formula	space group	functional	mean interatomic distance between copper and its 5 nearest neighbouring atoms [angstrom]
BaCuAgSnS₃Se	P1	HSE06	2.727
ScCuSe2	C2/m	HSE06	2.508
Ca2CuAuZn4Sn2	Amm2	PBEsol	2.455